DFT results

Task: estimate the HSE06 result for Fe5Ta3O15 (C2/c).
Answer: calculated VBM–CBM gap 3.30 eV

Task: estimate the r²SCAN result for AlMo3N5 (P21).
Answer: calculated VBM–CBM gap 0.00 eV

Task: estimate the HSE06 result for MgB2O4 (C2/c).
Answer: calculated VBM–CBM gap 7.65 eV

Task: estimate the r2SCAN+rVV10 result for Hf2O3Se (Pnma).
Answer: calculated VBM–CBM gap 2.72 eV

Q: What does HSE06 give for Mn2(CN2)S2 (C2/m)?
A: The calculated VBM–CBM gap is 1.33 eV.

Task: estimate the r²SCAN result for PdNbO4 (Pnna).
Answer: calculated VBM–CBM gap 0.10 eV

Q: What does HSE06 give for NaFeO3 (R-3)?
A: The calculated VBM–CBM gap is 2.66 eV.

Task: estimate the HSE06 result for Sr2ZrReO6 (I4/m).
Answer: calculated VBM–CBM gap 1.86 eV

Q: What does r2SCAN+rVV10 give for In3SbS4 (I-42d)?
A: The calculated VBM–CBM gap is 0.89 eV.

Task: estimate the r2SCAN+U result for Li4Ni3Mn3Nb2O16 (P1).
Answer: calculated VBM–CBM gap 1.49 eV

Q: What does r²SCAN give for NbWFe4 (P63mc)?
A: The calculated VBM–CBM gap is 0.00 eV.

Task: estimate the r²SCAN result for Y4GaN5 (P21/c).
Answer: calculated VBM–CBM gap 1.11 eV

Q: What does r²SCAN give for CaCd2Cl6 (C2/m)?
A: The calculated VBM–CBM gap is 4.48 eV.

Q: What does HSE06 give for defect chalcopyrite HgGa2S4?
A: The calculated VBM–CBM gap is 2.66 eV.
In experiments on HgGa2S4 (I-4), the band gap is 2.79 eV (thiogallate, 300 K, indirect, optical).

Q: What does r²SCAN give for ScB2C2 (Pbam)?
A: The calculated VBM–CBM gap is 0.00 eV.

Q: What does HSE06 give for Cs2SiH6 (Fm-3m)?
A: The calculated VBM–CBM gap is 3.42 eV.

Task: estimate the HSE06 result for Mn2CrS3 (C2/c).
Answer: calculated VBM–CBM gap 1.85 eV

Q: What does r2SCAN+rVV10 give for IrMo3Te5 (P31m)?
A: The calculated VBM–CBM gap is 0.00 eV.

Task: estimate the HSE06 result for Lu2Cr7N9 (P-3m1).
Answer: calculated VBM–CBM gap 1.96 eV

Q: What does r²SCAN give for Hf3B (Pnma)?
A: The calculated VBM–CBM gap is 0.00 eV.

Q: What does HSE06 give for Sn(PO4)Cl (C2/c)?
A: The calculated VBM–CBM gap is 4.63 eV.

Task: estimate the HSE06 result for RaAu2SnS4 (Pban).
Answer: calculated VBM–CBM gap 2.48 eV

Task: estimate the HSE06 result for B5C2 (Aea2).
Answer: calculated VBM–CBM gap 4.09 eV

Task: estimate the r2SCAN+U result for CaCuMn2Tc4O12 (Immm).
Answer: calculated VBM–CBM gap 0.57 eV

Q: What does r2SCAN+rVV10 give for beta-GeSe2 (P21/c)?
A: The calculated VBM–CBM gap is 1.85 eV.
When it is measured, the band gap is 2.5 eV (crystalline).

Task: estimate the r²SCAN result for Sc4B (P-3m1).
Answer: calculated VBM–CBM gap 0.00 eV

Task: estimate the r²SCAN result for SrAg2SnO4 (P-1).
Answer: calculated VBM–CBM gap 1.31 eV

Q: What does r²SCAN give for La2AlWN5 (Cc)?
A: The calculated VBM–CBM gap is 2.42 eV.

Q: What does GGA-PBEsol give for La2MnGa10 (I4/mmm)?
A: The calculated VBM–CBM gap is 0.00 eV.

Task: estimate the HSE06 result for In2Ge2O7 (Fd-3m).
Answer: calculated VBM–CBM gap 3.09 eV
When In2Ge2O7 (C2/m) is measured, the band gap is 4.43 eV.

Q: What does r²SCAN give for Cu2SiO3 (C2)?
A: The calculated VBM–CBM gap is 0.75 eV.

Q: What does HSE06 give for CsRb3CaCr3Br6Cl6 (P4mm)?
A: The calculated VBM–CBM gap is 0.00 eV.